With mBEEF, we obtain for Bi$_{2}$IrLiO$_{6}$ (R3) a computed energy band gap of 0.0 eV.
With r2SCAN meta-GGA, we obtain for MoNbSi$_{4}$Ti$_{2}$ (Pmm2) a length of lattice vector a of 2.996 Å, a b-axis lattice constant of 8.074 Å, a cell length c of 5.000 Å, a calculated density of 5.449 g/cm³ and a mean nearest-neighbor separation of 2.613 Å.
Calculations on Al$_{4}$GaN$_{5}$ (I$\bar{4}$) with DFT (PBEsol) yield a cell volume per atom of 11 A^3/atom.
With DD-RSH-CAM, we obtain for InN$_{2}$Sc (R3m) (-1% equibiaxial strain in (0001)) a computed energy band gap of 2.4 eV.
With revTPSS, we obtain for AgCd$_{3}$Ir$_{2}$ (P4/mmm) a density of states within about 0.4 eV of the Fermi energy of 0.506 states/eV per atom.
Calculations on AuPd$_{2}$Sn (Fm$\bar{3}$m) with MACE-MPA-0 (machine-learned potential) (remark: without LO-TO splitting) yield a top zone-centre optical mode of 132 1/cm.
Calculations on Cd$_{3}$Se$_{4}$TeZn$_{2}$ (Cm) (under 6 GPa pressure) with HSE06 hybrid DFT yield a cell volume per atom of 25 A^3/atom.
With r2SCAN meta-GGA, we obtain for HgMg$_{3}$STe$_{3}$ (P3m1) a conduction-band effective mass of 0.14 m₀.
Calculations on HgMgP$_{4}$Sn$_{2}$ (I$\bar{4}$) (uniaxial strain ∥ [001]: -0.8%) with vdW-DF-cx yield a computed smallest direct gap of 0.503 eV.
With vdW-DF-cx, we obtain for AlCdIrTi (F$\bar{4}$3m) a computed energy band gap of 0.3 eV.
Calculations on Al4CN2O (I-42m) (at 12 GPa) with DD-r²SCANH yield a computed smallest direct gap of 4.367 eV.
Calculations on Mo$_{2}$Ti (Fmmm) with PET-OMAD-S (machine-learned potential) (remark: without LO-TO splitting) yield a top zone-centre optical mode of 228 1/cm.
Calculations on Li$_{2}$O$_{5}$Sc$_{2}$Se$_{2}$Sr$_{3}$ (I4/mmm) with DFT (PBEsol) yield a Debye temperature Θ$_{D}$ from the average sound velocity of 431.3 K.
With DFT (PBEsol), we obtain for BeCdSeTe (Pmm2) (uniaxial ε_[001] = +1.5%, ε$_{⊥}$ = 0) (remark: doubtful) a mean clamped-ion dielectric constant of 7.981 and an isotropically averaged refractive index n(λ → ∞) of 2.825.
Calculations on Mo$_{3}$S$_{5}$Te (P3m1) with optB88-vdW yield a cell volume per atom of 19 A^3/atom.
With MS2, we obtain for elpasolite AlCs$_{2}$F$_{6}$K (remark: doubtful: it includes the strain energy of another functional's geometry) a formation energy per atom of -3.1 eV per atom.